When trigonal Te is calculated with LAK, the computed band gap is 0.15 eV. When Te (P3221) is measured, the band gap is 0.33 eV (0 K, direct).
We ran HSE06 hybrid DFT on substitutional In on the Zn site in orthorhombic ZnGaAlO4 [Imma] (1 in every 4 substituted) (remark: doubtful) and found that its net spin moment of the cell is 0.499 μB and its largest spin moment on one atom is 0.159 μB.
We ran DFT (PBE) on the (0001) surface of W3Mo [R-3m] (3.7 Å film) and found that its surface energy is 3.37 J/m2.
When a (100)-oriented surface of orthorhombic ordered Ge0.5Si0.5O2 [Cmmm] (12.3 Å thick) is calculated with DFT (PBE), the mean distance to the nearest neighbour is 1.791 Å, the distance between the film's outermost nuclei is 11.90 Å and the shortest distance between two atoms is 1.708 Å.
We ran DFT (PBEsol) on a neutral vacancy on the Sc sublattice (site 2 of 3) in rhombohedral Sc3BiO6 [R3] (40 atoms per supercell) and found that its computed widest gap near the Fermi level is 2.552 eV and its computed gap between filled and empty levels is 0.020 eV.
When rhombohedral ordered In0.5Ga0.5Se [R3m] is calculated with r2SCAN+D3(BJ), the mean electron effective mass is 0.11 m_e.
When a (11-20)-oriented surface of trigonal Ga2NP [P3m1] (3.5 Å thick) is calculated with DFT (PBE), the electron affinity is 3.14 eV.
We ran PET-MAD-S 1.6 (machine-learned potential) on monoclinic AuBiTe4 [P2/m] (remark: without LO-TO splitting) and found that its highest zone-center phonon frequency is 165 cm-1.
When CuPt-ordered In0.5Ga0.5Sb is calculated with DFT (PBE), the density of states within about 0.4 eV of the Fermi level is 0.039 states/eV per atom.
We ran DFT-LDA on substitutional Ga on the Si site (8-fold site) in C49 TiSi2 [Cmcm] (12.5% Ga-doped, under +1.5% (010) epitaxial strain) and found that its density of states within about 0.4 eV of the Fermi level is 0.299 states/eV per atom.
When substitutional Pd on the Ag site in cubic Li2AgSn [F-43m] (1 in every 8 substituted) is calculated with r2SCAN meta-GGA, the substitution energy is -0.78 eV.
We ran DFT (PBE) on rhombohedral ZnSiN2 [R-3m] and found that its hole mass (harmonic mean over directions) is 0.676 m_e.
We ran MS2 on a (110)-oriented surface of zinc blende AlP [F-43m] (5.8 Å thick) and found that its ionization energy is 5.79 eV.
When the (010) surface of Lu3Pt2NiBi3 [Imm2] (13.7 Å film) is calculated with DFT (PBEsol), the surface energy is 1.21 J/m2.
We ran PBE+D3(BJ) on a neutral Ti-on-Mo antisite in WMo2TiSe8 [P-6m2] (36-atom cell, from the pure elements) and found that its formation energy is -0.41 eV.
When a (010)-oriented surface of monoclinic ordered PdGe0.5Si0.5 [P21/m] (5.2 Å thick) is calculated with DFT (PBEsol), the density of states within about 0.2 eV of the Fermi level is 0.424 states/eV per atom.
We ran DFT (PBEsol) on a (001)-oriented surface of orthorhombic SnF2 (16.5 Å thick) and found that its electron affinity is 2.35 eV.
When a (0001) film of Si3N4 (thickness ≈ 7 Å) is calculated with DFT (PBEsol), the electron affinity is 3.92 eV.
We ran DFT-LDA on trigonal ordered Cd0.5Hg0.5Te [P3m1] and found that its lattice constant a is 4.548 Å and its lattice constant c is 7.463 Å.
When normal spinel Mg2SnO4 [Fd-3m] is calculated with DFT (PBEsol), the computed band gap is 1.98 eV.
We ran DFT (PBE) on the (110) surface of Ti2TaWN2 [P4mm] (8.6 Å film) and found that its density of states within about 0.2 eV of the Fermi level is 0.514 states/eV per atom.
When a sheet of rhombohedral TaS2 [R-3m] (2 layers thick) is calculated with PBE+D3(BJ), the mean distance to the nearest neighbour is 2.468 Å, the height between the outermost atoms is 9.053 Å and the mean spacing of the layers is 5.961 Å.
We ran PET-MAD-S 1.6 (machine-learned potential) on tetragonal NaTlGa2Te4 [I422] and found that its formation energy is -0.60 eV/atom.
We ran PET-OMAD-S (machine-learned potential) on the (110) surface of PtAu [P4/mmm] (6.0 Å film) and found that its surface energy is 1.65 J/m2.